First-principles data

Compound, Space group, Theory, Reflectance at 450 nm [%], Reflectance at 550 nm [%], Reflectance at 633 nm [%], Reflectance at 650 nm [%]
hexagonal In11Sn, P6/mmm, r²SCAN, 91, 91, 90, 90